Computed values

r2SCAN+rVV10 predicts that BiSb3Te6 (space group Cm) has an average volume per atom of 33.4 Å3/atom.
r2SCAN+rVV10 gives monoclinic ZnGeAsP (space group Cc, monoclinic) an average volume per atom of 20.9 Å3/atom.
DFT-r2SCAN gives the (117) orthorhombic Ra₅Rh₁₄B₁₀ surface (space group Fmmm, orthorhombic) an E_vac − EF of 2.17 eV.
r2SCAN+U gives the (110) orthorhombic CuCrTeO₆ surface (space group Pnn2, orthorhombic) an E_vac − EF of 6.77 eV.
r2SCAN+DMFT at 600 K with a fixed double counting gives cubic Mn₂FeSi (space group F4̄3m, cubic) (double counting: fixed, kelvin: 600) a spectral weight on magnetic ions normalised to the total at the poorer edge of the DMFT energy gap, assigned 0 if there is no gap or a broad band sets it of 0.00 %.
r2SCAN+rVV10 gives Sr2MgCu2 (space group Immm) (remark: the magnetic order is undecided) a highest magnetic moment on any atom of 0.03 Bohr magnetons, a volume magnetization μ0M of 0.03 T and a spin polarization ratio at the Fermi energy (absolute value) of 9 %.
r2SCAN+rVV10 predicts that orthorhombic Ba₃MgTl (space group Cmcm, orthorhombic) has a shear modulus of elasticity of 10 GPa and an E-modulus of 26 GPa.
DFT-r2SCAN gives a neutral O vacancy defect (Vac_O) in pyrochlore neodymium zirconate (O-rich) an energy of formation of 6.15 eV.
r2SCAN+rVV10 predicts that CuGa3As2Te2 (space group P-4m2) has a shear modulus of elasticity of 36 GPa and an E-modulus of 91 GPa.
DFT-HSE06 gives monoclinic MgZn₄Fe₄Rh₃O₁₆ (space group C2/m, monoclinic) an average volume per atom of 10.7 Å3/atom.
r2SCAN+rVV10 gives BiSeCl (space group Pnma) a magnetization M of 0.00 μB per atom.
r2SCAN+U predicts that monoclinic KFeMo₂O₈ (space group C2/c, monoclinic) has an average volume per atom of 16.6 Å3/atom.
DFT-r2SCAN gives CsCl-type YRh a shear modulus of elasticity of 35 GPa and an E-modulus of 96 GPa.
DFT-PBEsol gives ScTi2Pb (space group Cmcm) a theoretical density of 7.07 g/cm³, a ΔE vs. competing phases of -21 meV/atom and a DOS(EF) of 0.67 per eV per atom.
the study of adsorption in HSE06 (starting from r2SCAN's structures) gives the (110) orthorhombic AlTi₂O₅ surface (space group Cmcm, orthorhombic) a HSE06-calculated hydrogen adsorption energy ΔE_H of 0.23 eV.
DFT-r2SCAN gives TiNb2O6 (space group P321) a highest magnetic moment on any atom of 0.57 Bohr magnetons, a volume magnetization μ0M of 0.23 T and a spin polarization ratio at the Fermi energy (absolute value) of 98 %.